Simulation summary

* SnFe5La3O14 (P321, No. 150): r2SCAN maximum site-projected spin moment 4.020 μB
* Ti2NiFeO6 (R3, No. 146), ε_biax = +2% in the (0001) plane, all other strains zero: PBE maximum site-projected spin moment 3.686 μB, half-trace of the in-plane stress tensor (compression negative) 8.667 GPa
* Cr3Te2O10 (P-1): r2SCAN maximum site-projected spin moment 2.760 μB
* Mn2Pb3O6 (R-3c, No. 167): PBE+U maximum site-projected spin moment 4.550 μB
* MgMnTe2 (P-4m2): LDA maximum site-projected spin moment 4.297 μB
* Mn2Na7KO6 (C2/m, No. 12): r2SCAN maximum site-projected spin moment 4.270 μB
* Ga5Co6Sc3 (Pmmn, No. 59): PBE maximum site-projected spin moment 0.570 μB
* Zn3Ni4MnO8 (C2/m, No. 12): PBE+U maximum site-projected spin moment 4.590 μB
* Co6V2P3 (Pmmn, No. 59): PBE maximum site-projected spin moment 0.010 μB
* CoLiCsF4 (P4/mmm, No. 123): HSE06 maximum site-projected spin moment 2.592 μB
* CaAgNiF6 (P-31c): r2SCAN maximum site-projected spin moment 1.850 μB
* Ni12Cr2P7 (P-6, No. 174): PBE maximum site-projected spin moment 2.900 μB